Cu [Fm-3m], intrinsic stacking fault (ISF) on (111), 2% in-plane biaxial tension (strain); PBEsol on r2SCAN geometries (remark: not checked against measurements); fault energy per unit area: 54.3 mJ/m²
ZnO [P63mc], inversion domain boundary of the type IDB* on (10-10), under 2% compressive biaxial strain in the plane; PBEsol on r2SCAN geometries (remark: not checked against measurements); fault energy per unit area: 194 mJ/m²
the intrinsic stacking fault on (111) in a random fcc Ag0.917In0.083 alloy, without segregation; r2SCAN meta-GGA (remark: this method missed its lab check); stacking fault energy: 5.7 mJ/m²
SiC [P6_3mc], (0001) SF with the Zhdanov sequence (3,2), 4H polytype, Zhdanov symbol read in the direction of the Si-terminated face; r2SCAN meta-GGA (remark: not checked against measurements); fault energy per unit area: -1.8 mJ/m²